DFT results

We ran DFT-PBEsol on the YBaNO (100) surface (space group No. 29) (10.7-Å-thick slab) and found that its electron affinity is 1.47 eV.

When the OsCs2O2F4 (010) surface (space group No. 12) (6.3-Å-thick slab) is calculated with DFT-HSE06, the electron affinity is 2.70 eV.

We ran DFT-HSE06 on the ZnTlCl3 (001) surface (space group No. 12) (9.7-Å-thick slab) and found that its electron affinity is 2.54 eV.

We ran r2SCAN+D4 on the BiLaO2Te (100) surface (space group No. 107) (6.1-Å-thick slab) and found that its electron affinity is 4.22 eV.

When a neutral Br vacancy in a sheet of YHBrI (36-atom cell) is calculated with DFT-PBEsol (remark: doubtful), the electron affinity is 3.27 eV.

We ran HISS on the NdSF (001) surface (space group No. 129) (6.8-Å-thick slab) and found that its electron affinity is 4.48 eV.

We ran HISS on the InZnNO (100) surface (space group No. 29) (11.7-Å-thick slab) and found that its electron affinity is 4.28 eV.

We ran PBEsol+U on the ZnSr2NAs (100) surface (space group No. 11) (19.5-Å-thick slab) and found that its electron affinity is 1.77 eV.

We ran DFT-HSE06 on the (101) surface of VO2 (space group I4/m) (8.1 Å film) (remark: doubtful) and found that its electron affinity is 5.06 eV.

We ran HSE06+D3(BJ) on an atomically thin sheet of ZrSeTe (space group No. 8) (1 ML) (remark: doubtful: this k-mesh is coarse for a metal) and found that its electron affinity is 4.83 eV.

We ran DFT-r2SCAN on the (100) surface of Zn5SSe2Te2 (space group I-4m2) (6.1 Å film) and found that its electron affinity is 3.51 eV.

When an atomically thin sheet of SnCdSeTe (space group No. 160) (1 ML) is calculated with rev-vdW-DF2 (remark: doubtful), the electron affinity is 4.69 eV.

We ran DFT-r2SCAN on the (100) surface of LaBS3 (space group P21/m) (15.1 Å film) and found that its electron affinity is 3.92 eV.

When the HgCu2GeS2Te2 (110) surface (space group No. 42) (5.8-Å-thick slab) is calculated with DFT-HSE06, the electron affinity is 4.99 eV.

When the (010) face of AlNbO4 (aluminum niobate) (space group No. 18) (4.9-Å-thick slab) is calculated with DFT-HSE06, the electron affinity is 3.43 eV.

We ran r2SCAN+D3(BJ)-ATM on a sheet of CdSn2I6 (space group C2/m) (2 layers) and found that its electron affinity is 3.75 eV.